InMe3 adsorbed on bare hexagonal La2O3(0001), coverage 0.83 per nm², intact
functional: r2SCAN+rVV10
shortest bond from adsorbate C to surface La: 3.17 Å
shortest bond from adsorbate In to surface O: 2.21 Å
largest change in indium-carbon bond length on adsorption: 0.033 Å